a (001)-oriented cubic TiAl₁₂ surface (No. 204) (thickness t = 3.8 Å) was studied in MS1, where its workfunction equals 4.1 eV.
Mn at the W position (MnW) in monoclinic CaWO₄ (No. 15) (substitution level 1/4) was studied in PBE0, where its calculated E_LUMO − E_HOMO equals 2.964 eV, its net spin magnetisation per cell equals 1 μ_B and its highest spin moment of any atom equals 0.961 μ_B.
Within DFT-LDA, Bi at the Te position (BiTe) in monoclinic ZrNbSe₂Te₂ (No. 10) (substitution level 1/8) (remark: doubtful: it includes the strain energy of another functional's geometry) is found to have a substitutional energy of 1.2 eV.
a (100)-oriented tetragonal KNaEuNbO₅ surface (No. 129) (thickness t = 5.6 Å) was studied in DFT (PBEsol), where its highest spin moment of any atom equals 6.011 μ_B.
Within HSE06 hybrid DFT, a (001)-oriented tetragonal Co₂Ge surface (No. 129) (thickness t = 11.7 Å) (remark: doubtful: it includes the strain energy of another functional's geometry) is found to have a surface energy per unit area of 1.2 J/m2.
Within DFT (PBEsol), Ag at the Mg position (AgMg) (next to 2 Au, 4 Mg and 6 Pt) in monoclinic Mg₆Pt₅Au (No. 10) (substitution level 1/12) is found to have a substitutional energy of 1.2 eV.
Within DD-RSH-CAM, triclinic NbSeO₅ (No. 1) is found to have a calculated width of the largest electronic gap close to E_F of 5.514 eV and a calculated E_LUMO − E_HOMO of 5.514 eV.
S substituting for O (site 4 of 4) in MgTi2O4 (R3m) (1 in 16) was studied in r2SCAN+D3(BJ), where its electronic DOS in a window of about ±0.4 eV centered on the Fermi energy equals 0.483 states/eV per atom.
Within HSE06 hybrid DFT, Ni at the Zn position (NiZn) (site 2 of 3) in monoclinic Y₆Zn₅Sn (No. 12) (substitution level 1/10) is found to have a substitutional energy of 0.2 eV.
a (100)-oriented orthorhombic GaB₂P₃ surface (No. 44) (thickness t = 5.1 Å) was studied in HISS, where its electron affinity (EA) equals 5.5 eV.
Within DFT-LDA, Ga at the W position (GaW) in rhombohedral Ba₃W₂O₉ (No. 167) (substitution level 1/4) is found to have a net spin magnetisation per cell of 3 μ_B and a highest spin moment of any atom of 0.478 μ_B.
a (101)-oriented tetragonal BaIn₂Te₄ surface (No. 125) (thickness t = 10.9 Å) was studied in HSE06 hybrid DFT, where its calculated band gap E_g equals 1.8 eV.
Within r2SCAN meta-GGA, Sr at the Ca position (SrCa) (next to 3 Ir and 10 Sn) in orthorhombic Ca₂RuIrSn₄ (No. 38) (substitution level 1/8) is found to have an electronic DOS in a window of about ±0.4 eV centered on the Fermi energy of 0.438 states/eV per atom.
Within SevenNet-l3i5 (machine-learned potential), a neutral Si vacancy (site 2 of 2) in Hf3Si3N8 (C2) (28-atom cell, from the pure elements) (remark: doubtful: the cell, or its vacuum, may be too small for this result) is found to have an energy of formation of 6.1 eV.
Within HSE06 hybrid DFT, neutral interstitial Li (Liᵢ) in rhombohedral Y₂Sc₄AlN₇ (No. 166) (calculated in a cell of 42 atoms) is found to have a calculated width of the largest electronic gap close to E_F of 1.030 eV and a calculated E_LUMO − E_HOMO of 0.000 eV.
a (0001)-oriented trigonal La₂Pd₆B surface (No. 164) (thickness t = 21.2 Å) was studied in DFT (PBEsol), where its workfunction equals 4.0 eV.
Zr substituting for Y in Y2PtCu4Ga3 (P-4m2) (1 in 8) was studied in r2SCAN meta-GGA, where its electronic DOS in a window of about ±0.4 eV centered on the Fermi energy equals 0.504 states/eV per atom.
Within DFT (PBEsol), Zr6TeSe5 (P-62m) is found to have a calculated band gap E_g of 0.0 eV.
Within r2SCAN meta-GGA, a (101̄0)-oriented hexagonal FeGa₂Al₆ surface (No. 189) (thickness t = 6.1 Å) is found to have an electronic DOS in a window of about ±0.2 eV centered on the Fermi energy of 0.355 states/eV per atom, a spin polarisation in the vicinity of the Fermi level of -14.33 % and a highest spin moment of any atom of 1.573 μ_B.
Al at the Pt position (AlPt) in L12 MnPt₃ (No. 221) (substitution level 1/24) was studied in HSE06 hybrid DFT, where its electronic DOS in a window of about ±0.4 eV centered on the Fermi energy equals 0.454 states/eV per atom, its spin polarisation in the vicinity of the Fermi level equals 5.88 % and its highest spin moment of any atom equals 4.366 μ_B.
Within DFT (PBEsol), Cr at the Nb position (CrNb) in L12 NbRu₃ (substitution level 1/8) is found to have an electronic DOS in a window of about ±0.4 eV centered on the Fermi energy of 1.055 states/eV per atom.
The neutral Ga vacancy (VGa) (next to 4 Au and 8 Rh) in tetragonal FeRh₄AuGa₂ (No. 123) (pure-element reservoirs, 32-atom supercell) was studied in DFT (PBEsol), where its energy of formation equals 3.2 eV.
Within r2SCAN meta-GGA, monoclinic TaWMo₂Se₈ (No. 8) is found to have an electronic DOS in a window of about ±0.4 eV centered on the Fermi energy of 0.295 states/eV per atom.
Within DFT-LDA, a (001)-oriented tetragonal Rb₂SrSnTe₄ surface (No. 121) (thickness t = 11.9 Å) is found to have a calculated band gap E_g of 0.9 eV.
a (100)-oriented monoclinic BaAuBiSe₃ surface (No. 11) (thickness t = 8.4 Å) was studied in DFT (PBEsol), where its mean nearest-neighbor separation equals 2.702 Å, its slab thickness between the outermost nuclei equals 7.851 Å and its minimum distance between any two atoms equals 2.523 Å.
Within rSCAN, cubic Zn₅Pb₃Si₄ (No. 215) is found to have an electronic DOS in a window of about ±0.4 eV centered on the Fermi energy of 0.330 states/eV per atom.
Within HSE06 hybrid DFT, Co at the Al position (CoAl) (11-fold site) in ε-Fe₅Al₈ (substitution level 1/16) (remark: doubtful: it includes the strain energy of another functional's geometry) is found to have a substitutional energy of -0.7 eV.
I at the Se position (ISe) in B1 CdSe (substitution level 1/16) was studied in DFT (PBEsol), where its substitutional energy equals -0.2 eV.
Within r2SCAN meta-GGA, a (101̄0)-oriented hexagonal BaBr₂ surface (thickness t = 21.9 Å) is found to have an electron affinity (EA) of 2.5 eV.
Within r2SCAN+D3(BJ)-ATM, monoclinic NbMoS₂Se₂ (No. 8) is found to have an electronic DOS in a window of about ±0.2 eV centered on the Fermi energy of 0.511 states/eV per atom.
The neutral Sc vacancy (VSc) (site 2 of 2) in orthorhombic MgSc₂SnN₄ (No. 25) (calculated in a cell of 32 atoms) was studied in HSE06 hybrid DFT (remark: doubtful), where its calculated width of the largest electronic gap close to E_F equals 0.389 eV.
Within HSE06 hybrid DFT, rhombohedral Cs₃Ag₃As₂ (No. 166) is found to have a ΔH_f of -0.4 eV per atom.